Simulation summary

Compound	Symmetry	Functional	Result
orthorhombic Ga₃PAsSb	Imm2	PET-OMat-S (machine-learned potential)	lowest ω_opt(Γ) (< 0 if imaginary) 60.04 1/cm
ZrWV2	Fm-3m	RPA@r2SCAN	E_form 0.12 eV per atom
GeSn4SeTe4	I4mm	DFT (PBEsol)	E_form -0.26 eV per atom
monoclinic Pt₃Sn₄	C2/m	HSE06 hybrid DFT	E_form -0.58 eV per atom